Compound, Symmetry, Theory, Calculated Eg [eV]
NaMg4, I4/m, r²SCAN, 0.00
CdMn3Se4, Pmma, HSE06, 2.08
CaIr5Si3, P4/mmm, r²SCAN, 0.00
SiB2CS2, R3m, r²SCAN+rVV10, 1.88